Simulation summary

1. tetragonal KBiTi2O6 [P4mm]: hybrid DFT (HSE06) (remark: doubtful: it relaxed to a cell whose proportions differ from the given one's by over 8%) ΔH_f -2.51 eV per atom
2. orthorhombic ordered Mg1.5Zn0.5YSi2 [Fmmm]: PET-MAD-S 1.6 (machine-learned potential) ΔH_f -0.43 eV per atom
3. monoclinic Cu2HgSnS2Se2 [C2]: r²SCAN+D3(BJ) (remark: doubtful: it includes the strain energy of another functional's geometry) ΔH_f -0.37 eV per atom
4. Pb4CdSnS6 [P-3m1]: PET-MAD-S 1.6 (machine-learned potential) ΔH_f -0.66 eV per atom
5. cubic ordered Mg0.5Zn0.5Sr [Fm-3m]: DFT-PBEsol ΔH_f -0.06 eV per atom
6. CdSbP [I212121]: DFT-PBEsol ΔH_f 0.01 eV per atom
7. tetragonal SrGaSn3 [I4mm]: DFT (r2SCAN) ΔH_f -0.28 eV per atom
8. monoclinic ordered Cs0.25Rb0.25Li0.5Br0.25Cl0.75 [Cm]: WC (remark: doubtful: it includes the strain energy of another functional's geometry) ΔH_f -1.89 eV per atom
9. tetragonal TaCuAl [P4/nmm]: r²SCAN+SOC ΔH_f -0.06 eV per atom
10. monoclinic Ca3WO6 [C2/m]: DFT (LDA) (remark: doubtful: it includes the strain energy of another functional's geometry) ΔH_f -3.15 eV per atom [experiment: Ca3WO6 (P21/c): formation enthalpy = -2933 kJ/mol (298 K)]
11. orthorhombic WMo2C3 [Amm2]: DFT (LDA) (remark: doubtful: it includes the strain energy of another functional's geometry) ΔH_f -0.22 eV per atom
12. Ga6N2P3As [P3m1]: DFT-PBEsol ΔH_f -0.20 eV per atom
13. rhombohedral RbNa2P [R-3m]: DFT (LDA) ΔH_f -0.29 eV per atom
14. tetragonal YGaO2Te [P4mm]: hybrid DFT (HSE06) ΔH_f -2.20 eV per atom
15. tetragonal LiAg2SO4F [P-42m]: hybrid DFT (HSE06) ΔH_f -1.33 eV per atom
16. Ir6Al2B [Fm-3m]: DFT-PBEsol ΔH_f -0.39 eV per atom
17. tetragonal RhNi2Co3 [P4/mmm]: DFT-PBEsol ΔH_f 0.06 eV per atom
18. rhombohedral ordered In0.25Ga0.25Al0.5N [R3m]: PET-MAD-S 1.6 (machine-learned potential) ΔH_f -0.93 eV per atom
19. hexagonal Nb2CSi [P63/mmc]: PET-OMAD-S (machine-learned potential) ΔH_f -0.64 eV per atom
20. rhombohedral Rb2YGaBr6 [R-3]: DFT (LDA) ΔH_f -1.85 eV per atom
21. tetragonal YNbSn [P4/nmm]: hybrid DFT (HSE06) (remark: doubtful: it includes the strain energy of another functional's geometry) ΔH_f -0.56 eV per atom
22. rhombohedral Sc2YAl2N5 [R3m]: DFT (r2SCAN) ΔH_f -1.68 eV per atom
23. tetragonal BaRuIrGe2 [I-4m2]: DFT-PBEsol ΔH_f -0.56 eV per atom
24. Sr2GaNbO6 [Fm-3m]: DFT (LDA) (remark: doubtful: it includes the strain energy of another functional's geometry) ΔH_f -3.09 eV per atom